Calculated properties

Crystal; System; Theory; Remark; Nearest-neighbour distance dNN of Gd (neighbour: As), charge +2 [angstrom]; Gd dopant offset from the lattice site at q = +2 [angstrom]; Nearest-neighbour distance dNN of Gd (neighbour: As), charge 0 [angstrom]; Gd dopant offset from the lattice site at q = 0 [angstrom]
GaAs (gallium arsenide); Gd on the Ga site (GdGa); DD-RSH-CAM; this charge state isn't settled; 2.79; 1.09; 2.67; 1.18